{"compound": "Ti2CN(11-20) slab", "space_group": "R-3m", "system": "slab thickness = 7.5 Å", "method": "DFT (LDA)", "density of states N(E) averaged over approximately E_F ± 0.2 eV [states/eV per atom]": 0.339}
{"compound": "TiCoNiAl(1 1 0) slab", "space_group": "P4mm", "system": "slab thickness = 6.2 Å", "method": "DFT-PBE", "density of states N(E) averaged over approximately E_F ± 0.2 eV [states/eV per atom]": 0.698}
{"compound": "α-Ti(0001) slab", "space_group": "P63/mmc", "system": "slab thickness = 7.0 Å", "method": "DFT-PBE", "density of states N(E) averaged over approximately E_F ± 0.2 eV [states/eV per atom]": 2.164}
{"compound": "Mn2InB2", "space_group": "Cmmm", "system": "(100) surface, 4.3 Å film", "method": "rev-vdW-DF2", "remark": "doubtful", "density of states N(E) averaged over approximately E_F ± 0.2 eV [states/eV per atom]": 1.438}
{"compound": "CoNiB2(0 1 0) slab", "space_group": "Amm2", "system": "slab thickness = 4.3 Å", "method": "DFT-PBEsol", "density of states N(E) averaged over approximately E_F ± 0.2 eV [states/eV per atom]": 0.638}
{"compound": "Sn2S3Te", "space_group": "Imm2", "system": "(110) surface, 16.3 Å film", "method": "DFT-PBEsol", "density of states N(E) averaged over approximately E_F ± 0.2 eV [states/eV per atom]": 0.112}
{"compound": "hcp Hf", "space_group": "P63/mmc", "system": "(10-10) surface, 5.5 Å film", "method": "DFT-PBEsol", "density of states N(E) averaged over approximately E_F ± 0.2 eV [states/eV per atom]": 1.405}
{"compound": "NiAs-type BiNi(10-10) slab", "system": "slab thickness = 7.1 Å", "method": "PW91", "density of states N(E) averaged over approximately E_F ± 0.2 eV [states/eV per atom]": 0.925}
{"compound": "GeSb2Se2Te2(10-11) slab", "space_group": "R-3m", "system": "slab thickness = 3.5 Å", "method": "DFT (LDA)", "density of states N(E) averaged over approximately E_F ± 0.2 eV [states/eV per atom]": 0.459}
{"compound": "W2Mo", "system": "(001) thin film, approx. thickness 14 Å, Ta instead of the outermost W", "method": "DFT-PBE", "density of states N(E) averaged over approximately E_F ± 0.2 eV [states/eV per atom]": 0.907}
{"compound": "SrSi2(1 1 0) slab", "space_group": "I41/amd", "system": "slab thickness = 7.7 Å", "method": "vdW-DF-cx", "density of states N(E) averaged over approximately E_F ± 0.2 eV [states/eV per atom]": 0.448}
{"compound": "Ni2GeSi", "space_group": "P21/m", "method": "DFT-PBE", "density of states N(E) averaged over approximately E_F ± 0.2 eV [states/eV per atom]": 0.319}